We ran r²SCAN on SrSc3InO2 (P4/nmm) and found that its shear modulus μ is 38 GPa and its E-modulus is 94 GPa.
When full-Heusler Ni2ZrSn is calculated with r²SCAN, the shear modulus μ is 54 GPa and the E-modulus is 146 GPa.
We ran r²SCAN on Lu8Al7SbO24 (P-1) and found that its shear modulus μ is 94 GPa and its E-modulus is 245 GPa.
We ran r²SCAN on AlSiTe (R-3m) and found that its shear modulus μ is 17 GPa and its E-modulus is 41 GPa.